DFT results

Task: estimate the PBEsol ΔSCF on r2SCAN geometries result for an O–Sn defect pair (O$_{C}$–Sn$_{C}$) in cubic carbon (Fd-3m, no. 227) (charge -2, atom: C with 3 C at 1.46 to 1.53 Å and 1 Sn at 2.27 Å, 2.0 Å from the defect) (remark: such values missed their lab check).
Answer: C 1s binding energy shift with respect to the pristine bulk -4.53 eV

Task: estimate the HSE06 ΔSCF on r2SCAN+rVV10 geometries result for a C atom (in a molecule with no bond to the surface; bonded to 3 H and C; one of 4 alike) of intact adsorbed SiH2(NEt2)2 on amorphous SiO$_2$ surface with OH at an areal density of 4.1 nm⁻² (coverage 0.69 per nm²) (remark: not checked against measurements; one small patch, and a learned potential made the glass; the surface is metastable, as it has a lower form).
Answer: core-level C 1s binding-energy shift (relative to C bonded to 3 H and C in gaseous SiH2(NEt2)2) -0.09 eV

Task: estimate the RPBE ΔSCF on r2SCAN+rVV10 geometries result for a C atom (bonded to O and Co, and to 3 Ru of the surface; one of 2 alike) of intact adsorbed CoCp(CO)2 on uncovered (0001) face of ruthenium (coverage 0.99 per nm²) (remark: not checked against measurements; at best metastable, as a reacted form is lower).
Answer: C 1s binding energy shift vs. C bound to O and Co in gaseous CpCo(CO)2 (adsorbate-free surface's work function added) -2.39 eV

Task: estimate the r2SCAN ΔSCF on r2SCAN+rVV10 geometries result for a C atom (in C6H16HfN2; bonded to 2 H, N and C; one of 2 alike) of the adsorbed product of the step N-H* + N-Hf(NEtMe)3* → (N)2Hf(NEtMe)2* + HNEtMe (earlier: Hf(NEtMe)4 binds at N-H and loses NEtMe as HNEtMe) on (0001) surface of β-Si$_3$N$_4$ with NH$_2$ and NH coverages of 6.0 and 6.0 nm⁻² (coverage 0.67 per nm²) (remark: not checked against measurements; the product may have lower forms).
Answer: E$_B$(C 1s) − E$_B$(C 1s of C bonded to 2 H, N and C in gas-phase Hf(NEtMe)4) -1.42 eV, initial-state part of the C 1s shift (relative to C bonded to 2 H, N and C in gaseous Hf(NEtMe)4) -0.55 eV and final-state (screening) part of the C 1s shift (relative to C bonded to 2 H, N and C in gaseous Hf(NEtMe)4) -0.87 eV

Q: What does PBEsol ΔSCF on r2SCAN+rVV10 geometries give for a C atom (bonded to 2 C and F) of intact adsorbed hexafluorobutadiene on hydroxylated monoclinic HfO2(-111), with 2.3 terminal OH and 2.3 bridging OH per nm² (coverage 0.76 per nm²) (remark: not checked against measurements; a bond of the surface opens)?
A: The core-level C 1s binding-energy shift (relative to C bonded to 2 C and F in gaseous C4F6) is -1.91 eV.

Task: estimate the PBEsol ΔSCF on r2SCAN+rVV10 geometries result for a C atom (in C2H4O; bonded to 3 H and C) of reacted MeCHO (bonded to the surface, from which H2O came loose) on amorphous Al$_2$O$_3$ surface with OH at an areal density of 7.2 nm⁻² (coverage 0.90 per nm²) (remark: not checked against measurements; one small patch, and a learned potential made the glass; the surface is metastable, as it has a lower form; other products may be lower).
Answer: core-level C 1s binding-energy shift (relative to C bonded to 3 H and C in gaseous MeCHO) -1.69 eV

Q: What does r2SCAN ΔSCF on r2SCAN+rVV10 geometries give for a C atom (in C2H8NSi; bonded to 3 H and N; C-N 1.48 Å) of reacted SiH3(NMe2) (split into C2H8NSi (on O and Zn) and H (on Ga)) on bare amorphous InGaZnO4 (coverage 0.86 per nm²) (remark: not checked against measurements; one small patch, and a learned potential made the glass; other products may be lower)?
A: The core-level C 1s binding-energy shift (relative to C bonded to 3 H and N in gaseous SiH3(NMe2)) is 0.54 eV, the initial-state part of the C 1s shift (relative to C bonded to 3 H and N in gaseous SiH3(NMe2)) is 1.91 eV and the final-state (screening) part of the C 1s shift (relative to C bonded to 3 H and N in gaseous SiH3(NMe2)) is -1.37 eV.

Q: What does RPBE ΔSCF on r2SCAN+rVV10 geometries give for a C atom (bonded to O and Mo, and to 2 Co of the surface) of intact adsorbed Mo(CO)6 on bare Co(0001) (coverage 1.19 per nm²) (remark: not checked against measurements; at best metastable, as a reacted form is lower)?
A: The chemical shift ΔE$_b$ of the C 1s photoelectron line after adding the work function of the surface without adsorbates, taking C attached to O and Mo in gas-phase Mo hexacarbonyl as zero is -2.69 eV.

Q: What does PBEsol ΔSCF on r2SCAN+rVV10 geometries give for a C atom (bonded to H and 2 C, and to Si of the surface) of intact adsorbed RuCp2 on bare Si(100), with buckled dimers (p(2×2)) (coverage 0.85 per nm²) (remark: not checked against measurements; partly dissociated, with a bond stretched by over 18%)?
A: The core-level C 1s binding-energy shift (relative to C bonded to H, 2 C and Ru in gaseous RuCp2) is -0.94 eV.

Q: What does HSE06 ΔSCF on r2SCAN geometries give for an interstitial C atom (C$_{i}$) in aluminum nitride (charge +2, atom: C with 1 N at 1.19 Å and 1 Al at 1.92 Å, part of the defect) (remark: such values missed their lab check)?
A: The ΔE$_B$(C 1s) relative to C_N (q = -1) is 8.48 eV.

Q: What does PBEsol ΔSCF on r2SCAN+rVV10 geometries give for a C atom (in C4H9S; bonded to 2 H, C and S) of reacted BuSH (split into C4H9S (on Mo) and H (on Mo)) on 0.5 ML O(3-fold hollow)/Mo(110)-(2×1) (coverage 0.89 per nm²) (remark: not checked against measurements; other products may be lower)?
A: The core-level C 1s binding-energy shift (relative to C bonded to 2 H, C and S in gaseous BuSH, after adding the adsorbate-free surface's work function) is -1.50 eV.

Q: What does RPBE ΔSCF on r2SCAN+rVV10 geometries give for a C atom (in C6H19N2Si, which has no bond to the surface; bonded to 3 H and N; C-N 1.49 Å; one of 3 alike) of reacted SiMe2(NMe2)2 (turned into C6H19N2Si (with H from the slab, with no bond to the surface)) on O/TiN(111) (1 ML in bulk-continuation N sites, 1/3 of the O present as OH) (coverage 1.08 per nm²) (remark: not checked against measurements; an idealized termination; other products may be lower; the hole is probably overscreened in this small cell; a charge-transfer final state, so the main line may lie higher)?
A: The C 1s XPS chemical shift vs. C bonded to 3 H and N in BDMADMS vapor with the adsorbate-free surface's work function added is -0.25 eV.

Task: estimate the RPBE ΔSCF on r2SCAN+rVV10 geometries result for a C atom (in CH3S; bonded to 3 H and S) of reacted MeSH (split into CH3S (on W) and H (on W)) on uncovered (110) face of tungsten (coverage 0.88 per nm²) (remark: not checked against measurements; other products may be lower).
Answer: core-level C 1s binding-energy shift (relative to C bonded to 3 H and S in gaseous MeSH, after adding the adsorbate-free surface's work function) -2.01 eV

Task: estimate the PBEsol ΔSCF on r2SCAN+rVV10 geometries result for a C atom (in C5H6OZr; bonded to H, 2 C and Zr; one of 5 alike) of the adsorbed product of the step (O)2Zr(C5H5)(NMe2)* + H2O → (O)2Zr(C5H5)(OH)* + HNMe2 (earlier: ZrCp(NMe2)3 binds at O-H and loses NMe2 as HNMe2, then the grafted group loses NMe2 as HNMe2 to another O-H) on hydroxylated monoclinic ZrO$_2$ (-111) facet with 4.5 μ-OH groups per nm² (coverage 0.75 per nm²) (remark: not checked against measurements; the product may have lower forms).
Answer: core-level C 1s binding-energy shift (relative to C bonded to H, 2 C and Zr in gaseous ZrCp(NMe2)3) -0.58 eV

Task: estimate the r2SCAN ΔSCF on r2SCAN+rVV10 geometries result for a C atom (bonded to F, and to 2 Ni and 2 Al of the surface) of intact adsorbed CF on NiAl(110) (clean surface) (coverage 1.08 per nm²) (remark: not checked against measurements; at best metastable, as a reacted form is lower).
Answer: XPS chemical shift of C 1s vs. C bonded to 4 H in CH$_4$(g) (adsorbate-free surface work function added) -1.61 eV, initial-state C 1s binding energy shift (vs. C bound to 4 H in gaseous CH$_4$, work function of the adsorbate-free surface added) 3.64 eV and relaxation contribution to the C 1s chemical shift relative to C bonded to 4 H in the free CH$_4$ molecule, after addition of the adsorbate-free substrate's work function -5.25 eV

Q: What does RPBE ΔSCF on r2SCAN+rVV10 geometries give for a C atom (in C5H5; bonded to H and 2 C) of the adsorbed product of the step RuCp2 → Ru(C5H5)* + C5H5* on bare Cu(111) (coverage 1.14 per nm²) (remark: not checked against measurements; the product may have lower forms)?
A: The C 1s core-level shift relative to C bonded to H, 2 C and Ru in gas-phase RuCp2 (adsorbate-free surface's work function added) is -1.19 eV.

Task: estimate the PBEsol ΔSCF on r2SCAN+rVV10 geometries result for a C atom (bonded to H, 2 C and Ru; one of 4 alike) of intact adsorbed (benzene)(1,3-cyclohexadiene)ruthenium on RuAl(110) (clean surface) (coverage 1.00 per nm²) (remark: not checked against measurements; partly dissociated, with a bond stretched by over 18%; at best metastable, as a reacted form is lower).
Answer: core-level C 1s binding-energy shift (relative to C bonded to H, 2 C and Ru in gaseous Ru(C6H6)(chd), 1.41, 1.42 and 2.21 Å from its heavy neighbours, after adding the adsorbate-free surface's work function) -1.22 eV

Q: What does HSE06 ΔSCF on r2SCAN+rVV10 geometries give for a C atom (bonded to H and 2 O) of intact adsorbed HCOOH on adsorbate-free Ge(100) with buckled Ge-Ge dimers in a p(2×2) arrangement (coverage 0.78 per nm²) (remark: not checked against measurements; less sure, as electrons probably drifted into a level that the hole pulls down)?
A: The C 1s CLS (ref. C bonded to H and 2 O in HCOOH gas) is -2.31 eV.

Task: estimate the PBEsol ΔSCF on r2SCAN+rVV10 geometries result for a C atom (in C4H10AlO; bonded to 3 H and Al) of reacted AlMe2(OiPr) (split into C4H10AlO (on Rh) and CH3 (on Rh)) on uncovered (111) face of rhodium (coverage 1.01 per nm²) (remark: not checked against measurements; other products may be lower).
Answer: C 1s CLS (reference: C bonded to 3 H and Al in gas-phase Al(CH3)2(OiPr), work function φ of the adsorbate-free surface added) -0.97 eV

Q: What does r2SCAN ΔSCF give for 4H-silicon carbide (4H polytype, atom: C with 4 Si at 1.88 to 1.90 Å) (remark: such values missed their lab check)?
A: The C 1s core-level binding energy shift relative to the average over C sites in the perfect crystal is -0.03 eV.